Calculated properties

Within AM05, CsYbF3 in Pm-3m is found to have a calculated energy gap of 0.0 eV.